Computed values

Q: What does PBEsol ΔSCF on r²SCAN+rVV10 geometries give for an F atom (bonded to C, and to Hf of the surface) of intact adsorbed hexafluoroacetylacetone (enol) on a-HfO₂ (6.7 OH/nm²) (θ = 0.84 nm⁻²) (remark: not checked against measurements; one small patch, and a learned potential made the glass; at best metastable, as a reacted form is lower; a bond of the surface opens)?
A: The F 1s core-level shift vs. C-bonded F lying 1.32 Å from its non-hydrogen neighbour in gaseous Hhfac is -1.29 eV.

Q: What does r²SCAN ΔSCF on r²SCAN+rVV10 geometries give for an F atom (bonded to 3 Ru of the surface; one of 3 alike) of reacted SF6 (split into F3S (on Ru) and 3 × F (on Ru)) on adsorbate-free Ru (0001) facet (θ = 0.99 nm⁻²) (remark: not checked against measurements; other products may be lower)?
A: The F 1s XPS chemical shift referenced to F bonded to S in the free SF₆ molecule after addition of the adsorbate-free surface's work function is -6.69 eV, the F 1s initial-state shift vs. S-bound F in SF₆(g), adsorbate-free surface work function added is -2.14 eV and the F 1s final-state shift (screening part only) vs. S-bonded F in SF₆(g), after adding the adsorbate-free surface work function is -4.55 eV.

Q: What does HSE06 ΔSCF on r²SCAN+rVV10 geometries give for an F atom (bonded to Al of the surface) of reacted HF (split into F (on Al) and H (on O)) on a-Al₂O₃ (7.2 OH/nm²) (θ = 0.90 nm⁻²) (remark: not checked against measurements; one small patch, and a learned potential made the glass; the surface is metastable, as it has a lower form; other products may be lower)?
A: The F 1s binding energy minus that of F bonded to H in gaseous HF is -4.45 eV.

Task: estimate the HSE06 ΔSCF on r²SCAN+rVV10 geometries result for an F atom (bonded to C of the surface; accepting an H bond from O) of reacted F2 (split into F (on Si) and CH3F (with CH3 from the slab, with no bond to the surface)) on α-cristobalite SiO2(101) with 2.4 OSiMe3 and 2.4 OH per nm² (coverage 0.61 per nm²) (remark: not checked against measurements; one of several forms of this termination; other products may be lower).
Answer: F 1s binding energy minus that of F bonded to F in gaseous F₂ -5.13 eV

Q: What does PBEsol ΔSCF on r²SCAN geometries give for Ge on Si's site next to interstitial F in diamond cubic Si (Fd-3m) (charge +1, atom: F with 2 Si at 1.75 Å, part of the defect) (remark: such values missed their lab check, which had only other elements; one k-point can split like atoms by about 0.3 eV)?
A: The F 1s BE shift referenced to the F_i defect with charge +1 is 0.00 eV.